DFT results

| Crystal | Space group | Theory | Result |
|---|---|---|---|
| hexagonal S1 Sn1 | P6_3mc | r2SCAN+rVV10 | Sn 5s orbital occupancy per atom 1.8; centre of gravity of the occupied Sn 5s states with respect to the Fermi energy -6.40 eV; Sn 5p orbital occupancy per atom 1.8; S 3p orbital occupancy per atom 4.5; centre of gravity of the occupied S 3p states with respect to the Fermi energy -3.97 eV |
| triclinic VI2·2H2O | P-1 | r2SCAN+U+rVV10 | V 3d orbital occupancy per atom 3.6; occupied V 3d band center relative to the valence band maximum -0.81 eV; O 2p orbital occupancy per atom 5.0; occupied O 2p band center relative to the valence band maximum -6.67 eV; H 1s orbital occupancy per atom 0.4; occupied H 1s band center relative to the valence band maximum -9.22 eV |
| tetragonal Ba2 Mg3 Sc1 Sn4 | P-4m2 | r²SCAN | Ba 5p orbital occupancy per atom 6.0; centre of gravity of the occupied Ba 5p states with respect to the Fermi energy -14.34 eV; Sc 3d orbital occupancy per atom 1.7; centre of gravity of the occupied Sc 3d states with respect to the Fermi energy -1.85 eV; Sn 5s orbital occupancy per atom 1.7; centre of gravity of the occupied Sn 5s states with respect to the Fermi energy -7.53 eV |
| double perovskite Ba2CdReO6 | - | r²SCAN | Ba 5p orbital occupancy per atom 5.9; occupied Ba 5p band center relative to the valence band maximum -13.13 eV; Cd 4d orbital occupancy per atom 9.9; occupied Cd 4d band center relative to the valence band maximum -8.71 eV; Re 5d orbital occupancy per atom 4.0; occupied Re 5d band center relative to the valence band maximum -6.20 eV |
| hexagonal C1 Sn3 Zr5 | P6_3/mcm | r²SCAN | C 2p orbital occupancy per atom 3.3; centre of gravity of the occupied C 2p states with respect to the Fermi energy -3.21 eV |
| tetragonal Ag2 Sn2 Y1 | P4/nmm | r²SCAN | Sn 5p orbital occupancy per atom 3.1; centre of gravity of the occupied Sn 5p states with respect to the Fermi energy -2.97 eV |
| orthorhombic Ba2 Cr3 O7 Y1 | Pmmm | r2SCAN+U | O 2p orbital occupancy per atom 5.1; occupied O 2p band center relative to the valence band maximum -3.93 eV |
| rhombohedral Co2 Ga1 Ni1 Sc4 | R-3m | r²SCAN | Ga 4s orbital occupancy per atom 1.2; centre of gravity of the occupied Ga 4s states with respect to the Fermi energy -6.63 eV; Ga 4p orbital occupancy per atom 2.9; centre of gravity of the occupied Ga 4p states with respect to the Fermi energy -2.16 eV |
| orthorhombic Rb2 Se2 Te1 Ti1 | Cmcm | r2SCAN+rVV10 | Te 5p orbital occupancy per atom 4.9; occupied Te 5p band center relative to the valence band maximum -1.27 eV; Se 4p orbital occupancy per atom 4.8; occupied Se 4p band center relative to the valence band maximum -2.23 eV |
| trigonal Br6 K1 La1 Pb1 | P-31c | r2SCAN+rVV10 | K 3p orbital occupancy per atom 6.0; occupied K 3p band center relative to the valence band maximum -11.92 eV; Pb 6s orbital occupancy per atom 2.0; occupied Pb 6s band center relative to the valence band maximum -5.96 eV; Pb 6p orbital occupancy per atom 1.3; La 5d orbital occupancy per atom 1.6 |
| TlAsCl4 | P21/c | r2SCAN+rVV10 | Cl 3p orbital occupancy per atom 5.3; occupied Cl 3p band center relative to the valence band maximum -2.24 eV |
| Sr2GaGeN | P21/m | r²SCAN | Ga 4s orbital occupancy per atom 1.1; occupied Ga 4s band center relative to the valence band maximum -7.06 eV; Ga 4p orbital occupancy per atom 1.9; occupied Ga 4p band center relative to the valence band maximum -3.57 eV; Ge 4s orbital occupancy per atom 1.5; occupied Ge 4s band center relative to the valence band maximum -8.08 eV |
| hexagonal Rh3 Ta4 | P6/mmm | r²SCAN | Ta 5d orbital occupancy per atom 3.9; centre of gravity of the occupied Ta 5d states with respect to the Fermi energy -2.34 eV; Rh 4d orbital occupancy per atom 8.2; centre of gravity of the occupied Rh 4d states with respect to the Fermi energy -3.18 eV |
| orthorhombic Ge1 La2 Si1 | Cmc2_1 | r²SCAN | La 5d orbital occupancy per atom 2.2; centre of gravity of the occupied La 5d states with respect to the Fermi energy -1.92 eV; La 4f orbital occupancy per atom 0.1; centre of gravity of the occupied La 4f states with respect to the Fermi energy -1.53 eV; Ge 4s orbital occupancy per atom 1.3; centre of gravity of the occupied Ge 4s states with respect to the Fermi energy -8.42 eV |
| hexagonal Co1 In3 Lu8 | P6_3mc | r²SCAN | Lu 5d orbital occupancy per atom 2.1; centre of gravity of the occupied Lu 5d states with respect to the Fermi energy -1.70 eV; Lu 4f orbital occupancy per atom 14; centre of gravity of the occupied Lu 4f states with respect to the Fermi energy -5.08 eV; Co 3d orbital occupancy per atom 7.9; centre of gravity of the occupied Co 3d states with respect to the Fermi energy -1.58 eV |
| orthorhombic H1 I1 Li2 O1 | Pnma | r²SCAN | O 2p orbital occupancy per atom 5.3; occupied O 2p band center relative to the valence band maximum -2.60 eV; H 1s orbital occupancy per atom 0.3; occupied H 1s band center relative to the valence band maximum -5.15 eV; I 5p orbital occupancy per atom 5.7; occupied I 5p band center relative to the valence band maximum -0.65 eV |
| LiYb(CO3)2 | C2/c | r²SCAN | O 2p orbital occupancy per atom 4.8; occupied O 2p band center relative to the valence band maximum -3.22 eV |
| rhombohedral Ag2 Au9 Ba1 | R-3m | r²SCAN | Ba 5p orbital occupancy per atom 6.0; centre of gravity of the occupied Ba 5p states with respect to the Fermi energy -13.77 eV; Ag 4d orbital occupancy per atom 9.9; centre of gravity of the occupied Ag 4d states with respect to the Fermi energy -4.14 eV; Au 5d orbital occupancy per atom 9.8; centre of gravity of the occupied Au 5d states with respect to the Fermi energy -4.51 eV |
| YAg(CO3)2 | C2/c | r²SCAN | Ag 4d orbital occupancy per atom 9.9; occupied Ag 4d band center relative to the valence band maximum -1.49 eV; Y 4d orbital occupancy per atom 1.1; occupied Y 4d band center relative to the valence band maximum -4.67 eV; C 2p orbital occupancy per atom 1.4; occupied C 2p band center relative to the valence band maximum -6.65 eV |
| cubic Fe2 Ge1 Zr1 | Fm-3m | r²SCAN | Fe 3d orbital occupancy per atom 6.9; centre of gravity of the occupied Fe 3d states with respect to the Fermi energy -1.82 eV; Zr 4d orbital occupancy per atom 3.4; centre of gravity of the occupied Zr 4d states with respect to the Fermi energy -2.41 eV; Ge 4s orbital occupancy per atom 1.4; centre of gravity of the occupied Ge 4s states with respect to the Fermi energy -9.67 eV |
| monoclinic Au2 Ba6 Rh1 | P2_1/c | r²SCAN | Ba 5p orbital occupancy per atom 6.0; centre of gravity of the occupied Ba 5p states with respect to the Fermi energy -14.34 eV; Rh 4d orbital occupancy per atom 9.1; centre of gravity of the occupied Rh 4d states with respect to the Fermi energy -2.02 eV; Au 5d orbital occupancy per atom 9.9; centre of gravity of the occupied Au 5d states with respect to the Fermi energy -4.61 eV |
| orthorhombic Ce1 Po3 Yb1 | Cmcm | r2SCAN+rVV10 | Ce 5d orbital occupancy per atom 1.9; centre of gravity of the occupied Ce 5d states with respect to the Fermi energy -2.07 eV; Ce 4f orbital occupancy per atom 1.2; centre of gravity of the occupied Ce 4f states with respect to the Fermi energy -0.28 eV; Yb 5d orbital occupancy per atom 1.8; centre of gravity of the occupied Yb 5d states with respect to the Fermi energy -3.74 eV |
| Cu2AuSi | Pmm2 | r²SCAN | Cu 3d orbital occupancy per atom 9.7; centre of gravity of the occupied Cu 3d states with respect to the Fermi energy -3.36 eV; Au 5d orbital occupancy per atom 9.7; centre of gravity of the occupied Au 5d states with respect to the Fermi energy -5.43 eV; Si 3p orbital occupancy per atom 3.1; centre of gravity of the occupied Si 3p states with respect to the Fermi energy -4.64 eV |
| hexagonal Au2 In3 Pt1 Y3 | P-62m | r²SCAN | In 5s orbital occupancy per atom 1.2; centre of gravity of the occupied In 5s states with respect to the Fermi energy -5.96 eV; In 5p orbital occupancy per atom 2.4; centre of gravity of the occupied In 5p states with respect to the Fermi energy -2.67 eV |
| monoclinic Mg1 Pd4 Ta1 | C2/m | r²SCAN | Ta 5d orbital occupancy per atom 3.8; centre of gravity of the occupied Ta 5d states with respect to the Fermi energy -2.81 eV; Pd 4d orbital occupancy per atom 9.4; centre of gravity of the occupied Pd 4d states with respect to the Fermi energy -3.10 eV |
| triclinic C17H14Cl2O4 | P-1 | r2SCAN+rVV10 | Cl 3p orbital occupancy per atom 5.1; occupied Cl 3p band center relative to the valence band maximum -3.16 eV |
| tetragonal Au1 Pd3 Sr2 Zn4 | P-4m2 | r²SCAN | Pd 4d orbital occupancy per atom 9.7; centre of gravity of the occupied Pd 4d states with respect to the Fermi energy -3.02 eV; Au 5d orbital occupancy per atom 9.8; centre of gravity of the occupied Au 5d states with respect to the Fermi energy -4.93 eV; Zn 3d orbital occupancy per atom 10; centre of gravity of the occupied Zn 3d states with respect to the Fermi energy -7.39 eV |
| bcc Nd | - | r²SCAN | Nd 5d orbital occupancy per atom 2.2; centre of gravity of the occupied Nd 5d states with respect to the Fermi energy -0.96 eV |
| tetragonal B1 Ca1 Ga2 Rh2 | P4/mmm | r²SCAN | B 2p orbital occupancy per atom 2.3; centre of gravity of the occupied B 2p states with respect to the Fermi energy -4.60 eV |
| monoclinic Ba2 La1 O4 Sr1 | P2/m | r²SCAN | O 2p orbital occupancy per atom 5.1; centre of gravity of the occupied O 2p states with respect to the Fermi energy -4.42 eV |
| tetragonal B2 Hf2 Ru5 Si1 | P4/mbm | r²SCAN | B 2p orbital occupancy per atom 2.4; centre of gravity of the occupied B 2p states with respect to the Fermi energy -4.19 eV |
| La2NiAu2 | C2/m | r²SCAN | La 5d orbital occupancy per atom 2.2; centre of gravity of the occupied La 5d states with respect to the Fermi energy -2.42 eV; La 4f orbital occupancy per atom 0.2; centre of gravity of the occupied La 4f states with respect to the Fermi energy -2.16 eV; Ni 3d orbital occupancy per atom 8.9; centre of gravity of the occupied Ni 3d states with respect to the Fermi energy -1.58 eV |